tetragonal CrRh₆Cu (#123) by DFT-r2SCAN -> worst-axis ρ_0λ 11.5 ×10⁻¹⁶ Ω m²
orthorhombic Fe₂Ni₃ (#43) by DFT-r2SCAN -> worst-axis ρ_0λ 13.1 ×10⁻¹⁶ Ω m², current spin polarisation P 90 %
orthorhombic LaRuSn (#62) by DFT-r2SCAN -> worst-axis ρ_0λ 34.2 ×10⁻¹⁶ Ω m²
CrRh2Al8 (Immm) by DFT-r2SCAN -> worst-axis ρ_0λ 154 ×10⁻¹⁶ Ω m²
monoclinic Ir₂Zn₃Ga (#15) by DFT-r2SCAN -> worst-axis ρ_0λ 21.1 ×10⁻¹⁶ Ω m²
Sr2CuRhO6 (I4/m) by DFT-r2SCAN -> worst-axis ρ_0λ 51.2 ×10⁻¹⁶ Ω m², current spin polarisation P -100 %
Y6CuAu5 (Cmmm) by DFT-r2SCAN -> worst-axis ρ_0λ 15.4 ×10⁻¹⁶ Ω m²
CaZrZn (I4/mmm) by DFT-r2SCAN -> worst-axis ρ_0λ 95.6 ×10⁻¹⁶ Ω m²